| compound | symmetry | system | method | remark | result |
|---|---|---|---|---|---|
| ZrTi5C6 | C2/m, #12 | - | OFR2 | - | DOS near EF (about ±0.4 eV) 0.156 states/eV per atom |
| A15 Cr3Ge | - | Cd_Cr center, sublattice concentration 1/24 | GGA-PBEsol | - | DOS near EF (about ±0.4 eV) 0.808 states/eV per atom; spin polarization P close to the Fermi level 0.37 %; net spin magnetisation per cell 0.781 μ_B; largest single-site spin moment (m_max) 0.416 μ_B |
| MgCd3Hg2Te6 | P1, #1 | Zn_Hg center (site 1 of 2), sublattice concentration 1/4 | r²SCAN | - | cell length a 4.607 Å; b 7.971 Å; c lattice constant 12.17 Å; doped-site bond distance d_avg, averaged over the 4 nearest neighbours 2.686 Å; relative change in mean atomic volume -1.759 % |
| In3Al2N5 | R-3m, #166 | V_In× center (site 1 of 2), supercell of 40 atoms | TM | - | net spin magnetisation per cell 2.991 μ_B; largest single-site spin moment (m_max) 0.312 μ_B |
| Au5Zn2Ga2 | C2/m, #12 | - | r²SCAN | - | DOS near EF (about ±0.2 eV) 0.269 states/eV per atom |
| Fe5Pt2PdNi2 | P4/mmm, #123 | (110) surface, 5.6 Å slab | HSE06 | - | magnetization M 1.89 μ_B/atom |
| Sr4Ni2AgAuAl8 | Cm, #8 | - | MACE-MPA-0 (machine-learned potential) | - | E_f -0.39 eV/atom |
| BiScTe3 | R3m, #160 | nanosheet, 1 ML | HSE06+D3 | - | computed energy band gap 0.92 eV |
| Mg2HgZnSeS3 | Cm, #8 | - | HSE06 | - | E_f -1.04 eV/atom |
| GaAlBN3 | Cc, #9 | V_B× center, supercell of 36 atoms | r2SCAN+rVV10 | doubtful: the cell, or its vacuum, may be too small for this result | net spin magnetisation per cell 1 μ_B; largest single-site spin moment (m_max) 0.410 μ_B |
| AgIn2Te3I | Cm, #8 | (010) surface, 4.4 Å slab | HSE06 | - | computed energy band gap 1.99 eV |
| SrV2O5 | Pmmn, #59 | - | HSE06 | - | computed energy gap between occupied and unoccupied states 3.364 eV; largest single-site spin moment (m_max) 0.773 μ_B |
| Pb2CdSTe2 | P-3m1, #164 | - | HSEsol | - | computed energy band gap 0.67 eV |
| CoGeTe | Pbca, #61 | (001) surface, 5.5 Å slab | HISS+SOC | - | electron affinity (EA) 4.56 eV |
| mercury(II) telluride (HgTe) | F-43m, #216 | Sn_Te center, sublattice concentration 1/16 | PET-MAD-S 1.6 (machine-learned potential) | - | substitution energy E_sub 1.50 eV |
| La2AsBi | R-3m, #166 | Sn_Bi center, sublattice concentration 1/7 | PET-MAD-S 1.6 (machine-learned potential) | - | substitution energy E_sub 1.34 eV |
| BaPtGe | P213, #198 | (001) surface, 13.5 Å slab | GGA-PBEsol | - | DOS near EF (about ±0.2 eV) 0.436 states/eV per atom |
| Ca2Ag | I4/mcm, #140 | O_i× center, supercell of 24 atoms | HSE06 | - | DOS near EF (about ±0.4 eV) 0.563 states/eV per atom |
| Rb2NiCl5 | I4mm | (100) surface, 14.1 Å film | r2SCAN+rVV10 | - | computed energy band gap 0.78 eV |
| RhPd8 | I4/mmm | - | PET-OMat-S (machine-learned potential) | - | atomic volume 15.2 Å^3/atom |
| AuCd-type NbPt | - | (100) surface, 11.5 Å slab | r²SCAN | - | DOS near EF (about ±0.2 eV) 0.918 states/eV per atom |
| Hg2As3Br | C2/c, #15 | (100) surface, 8.0 Å slab | r²SCAN | - | mean nearest-neighbour distance 2.480 Å; height difference between the highest and lowest nuclei in the film 6.358 Å; minimum interatomic distance 2.440 Å |
| Hf3Ta4C7 | P1, #1 | V_C× center (site 1 of 7), 42-atom cell, chemical potentials of the pure elements | HSE06 | doubtful: it includes the strain energy of another functional's geometry | energy of formation 0.67 eV |
| MgZn7S5Se3 | Cm, #8 | V_S× center (site 5 of 5), 32-atom cell, chemical potentials of the pure elements | HSE06 | doubtful: it includes the strain energy of another functional's geometry | energy of formation 3.92 eV |